Crystal, Space group, System, Method, Mean density of states in a window of roughly ±0.2 eV centred on E_F [states/eV per atom], Spin polarization around the Fermi energy [%], Maximum spin magnetic moment on a single atom [μB]
TaCrC2, P4/mmm, "(110) face, 8.6 Å film", DFT-r2SCAN, 0.449, 54.05, 2.473